Q: What does G0W0@ωB97X-D3(BJ)//ωB97X-D3(BJ) give for gaseous SnClI (name: chloroiodotin) (remark: not checked against measurements)?
A: The ionization energy of occupied level 2, counted from the highest, degenerate levels grouped is 9.9 eV, the ionization energy of occupied level 3, counted from the highest, degenerate levels grouped is 10.1 eV, the ionization energy of occupied level 4, counted from the highest, degenerate levels grouped is 11.8 eV, the ionization energy of occupied level 5, counted from the highest, degenerate levels grouped is 12.2 eV, the ionization energy of occupied level 6, counted from the highest, degenerate levels grouped is 15.6 eV and the ionization energy of occupied level 7, counted from the highest, degenerate levels grouped is 21.0 eV.

Task: estimate the HSE06-D3(BJ)//r2SCAN+rVV10 with a CCSD(T) cluster correction result for the reaction O-SiCl3* + H2 → O-SiHCl2* + HCl (co-reactant's ligand exchange; following O-H* + SiCl4 → O-SiCl3* + HCl; the grafted Si is bonded to one O of the surface) on hydroxylated α-cristobalite SiO2(101) (single silanols, 4.9 OH/nm²) (A_cell = 1.63 nm²) (remark: r2SCAN+rVV10 missed its lab check on barriers).
Answer: activation energy from the adsorbed state 2.47 eV, TS energy relative to isolated reactants 2.40 eV, E(TS) − E(adsorbed products) 1.77 eV and overall barrier for reaction and desorption, taken as the largest uphill energy difference from any earlier to any later state 2.47 eV

Q: What does harmonic transition-state theory on rev-vdW-DF2 give for *SiF3N(CH3)2 → *SiF2N(CH3)2 + *F on the Co/Si-terminated CoSi2(110) facet (remark: this method missed its lab check on barriers; the saddle is mainly another motion than the bond's breaking)?
A: The log10 k_fwd (s⁻¹) at 200 °C is 6.1, the log10 k_fwd (s⁻¹) at 300 °C is 7.1, the log10 k_fwd (s⁻¹) at 400 °C is 7.9, the log10(k_rev/s⁻¹) at 300 °C, per site at unit coverages is 2.5 and the log10 of the reactive sticking coefficient at 300 °C is -6.2.

Task: estimate the PBEsol on r2SCAN geometries result for vacancy-mediated migration of sodium in titanium silicocarbide (Ti3SiC2) (#194) (occupying the Si lattice site, associated with a missing Si atom) (remark: not checked against measurements; activation energies built on it missed their lab check).
Answer: barrier to migration parallel to the (001) plane 0.93 eV and maximum saddle-point energy of the dopant-moving jumps, with the lowest dopant–vacancy pair as zero 0.69 eV

Q: What does DFT-r2SCAN give for a lead substitutional on zinc in MgZn7Se8 (#216) (ordered alloy, Wyckoff position 4b, coordinated by 4 Se at an average distance of 2.47 Å)?
A: The shortest Pb–Se separation, defect charge +2 is 2.66 angstrom and the off-center displacement of Pb (charge state +2) is 0.05 angstrom.

Task: estimate the HSE06 on r2SCAN geometries result for interstitial Ni at the core of the pure-edge Lomer dislocation with As core atoms in gallium(III) arsenide (GaAs) (#216) (Burgers vector 1/2⟨110⟩, line along ⟨110⟩, glide plane (001), core structure: 5/7 ring, one defect per 16.0 Å of line) (remark: not checked against measurements; the crystal between the cell's cores is strongly sheared).
Answer: stable q (core site, EF 47% of the way from VBM to CBM) 0.00 e, stable q (bulk site, EF 47% of the way from VBM to CBM) 0.00 e and charge transition level ε(+1/0) in the bulk, relative to the VBM 0.60 eV

Q: What does HSE06 on r2SCAN+rVV10 geometries give for Ruddlesden-Popper Sr4Zr3O10 ((001) film at -2% biaxial strain, space group P21/c) (remark: not checked against measurements; the Ruddlesden-Popper cell can't hold tilts that may lower it)?
A: The computed band gap is 5.48 eV.

Task: estimate the ωB97M-V//ωB97X-D3(BJ) result for the gas-phase oxidative addition Ru(CH2CHCH2)2 + CH3OH → RuH(CH2CHCH2)2(CH3O) (remark: this method missed its lab check on activation energies).
Answer: enthalpy of activation at 298 K (singlet pathway, from separated reactants) 30.2 kJ mol⁻¹

Q: What does optB88-vdW//rev-vdW-DF2 give for PF3-precovered (3.7 nm⁻²), Si-terminated Mo3Si(110) with adsorbed SiH2Cl2 (slab cell with a surface area of 1.35 nm²) (remark: the same calculation in rev-vdW-DF2 missed its lab check on clean surfaces; the layer rearranges into a higher form than its reference, and a lower one may exist; an adsorbed state may be short-lived)?
A: The surface binding energy of the adsorbate, Eb (negative if bound) is -0.68 eV and the adsorption energy relative to that on the clean surface (positive = destabilized) is 0.76 eV.

Q: What does rev-vdW-DF2 give for the dissociation step *CCHC(O)O → *CHC + *CO2 on the (111) facet of Pt?
A: The d(C–C) at the saddle point for the bond being cleaved is 2.16 angstrom, the imaginary frequency of the transition state (magnitude, rigid slab) is 474 cm⁻¹, the net Bader charge of the adsorbate at the transition state is -0.42 e and the ZPVE correction to the forward barrier height is -0.10 eV.

Q: What does DFT-r2SCAN give for an O atom (bonded to 4 In; 3.56 Å from the defect) at an O vacancy holding two H (charge +2; as one H on metal and a hydroxyl; the missing O was bonded to 3 In; nearest metals In at 1.9 Å, In at 2.2 Å, In at 2.7 Å, In at 3.1 Å and In at 3.3 Å) in amorphous In-Zn oxide (In:Zn = 5:1) (remark: such values missed their lab check; a learned potential made the glass)?
A: The ¹⁷O quadrupole coupling constant (C_Q) is 1.81 MHz and the η (EFG) is 0.51.

Q: What does PBEsol ΔSCF on r2SCAN+rVV10 geometries give for a C atom (in C2H5Zn; bonded to 3 H and C) of reacted ZnEt2 (split into C2H5Zn (on F) and C2H5 (on Al)) on partially F-terminated AlN(0001) (three F to every four top Al atoms) (surface coverage 1.00 nm⁻²) (remark: not checked against measurements; the slab has an unscreened polarization field; other products may be lower)?
A: The C 1s binding energy shift vs. C bonded to 3 H and C in gas-phase DEZ is -0.86 eV.

Q: What does B3LYP-D4/C-PCM with 12 explicit outer waters give for [CeF2(OH)(H2O)4]⁺ dissolved in water (capped trigonal prism, S = 0)?
A: The d_avg(Ce–F) is 2.125 angstrom, the average Ce–O distance to the hydroxo ligands is 2.158 angstrom, the average Ce–OH₂ bond length is 2.502 angstrom, the hydrogen-bond number NHB (donor: solute, acceptor: outer waters) is 9 and the number of hydrogen bonds accepted from outer-sphere water molecules is 3.

Task: estimate the DFT-HSE06 result for a chromium substitutional on lanthanum in A-type lanthanum(III) oxide (charge -1, spin 2, about C1 symmetry, nucleus: La with 7 O at 2.34 to 2.77 Å, 4.03 Å from the atom with the most spin).
Answer: net spin within the atom's Voronoi cell 0.004 electrons, d-projected spin magnetization within the atom's PAW sphere 0.003 electrons and f-projected spin magnetization within the atom's PAW sphere 0.001 electrons

Q: What does DFT-r2SCAN give for an O atom (bonded to 1 Ga and 2 Zn; to 1 Ga and 3 Zn without the defect; 2.96 Å from the defect) at an O vacancy holding two H (charge 0; as two H on metals; the missing O was bonded to 2 Ga and 2 Zn; nearest metals Zn at 1.9 Å, Ga at 2.0 Å, Ga at 2.1 Å, Zn at 2.4 Å and Zn at 3.4 Å) in amorphous In-Ga-Zn oxide (In:Ga:Zn = 1:3:2) (remark: such values missed their lab check; a learned potential made the glass)?
A: The ¹⁷O quadrupole coupling constant (C_Q) is 3.85 MHz and the η (EFG) is 0.53.

Task: estimate the PBEsol on HSE06 geometries result for Ni on C's site in C (Fd-3m) (charge -2, spin 1, about C3v symmetry, nucleus: C with 4 C at 1.48 to 1.55 Å, 2.63 Å from the atom with the most spin, mean of 3 alike).
Answer: isotropic ¹³C hyperfine coupling constant -4.64 MHz, b(¹³C) (where A∥ = a + 2b) 0.64 MHz and net spin within the atom's Voronoi cell 0.000 electrons